Calculated properties

Crystal, Symmetry, Functional, Remark, Formation energy [eV per atom]
hexagonal CoNiP, P-62m, AM05, doubtful: it includes the strain energy of another functional's geometry, -0.62
Mo2CrS2Se4, P3m1, r2SCAN, not the ground state; doubtful: it includes the strain energy of another functional's geometry, -0.67